{"formula": "ditantalum boride (Ta2B)", "sg": "I4/mcm", "xc": "r2SCAN meta-GGA", "ρ [g/cm3]": 15.22, "E_compound − E_competing phases [meV/atom]": 32, "cohesive energy (E_coh) [eV/atom]": 7.91, "DOS(E_F) [per eV per atom]": 0.44, "experimental value": "density 15.24 g/cm³ (X-ray density)"}
{"formula": "Pt8Ba8Te9O47", "sg": "P1", "case": "spin-paired calculation", "xc": "r²SCANh", "ρ [g/cm3]": 6.74}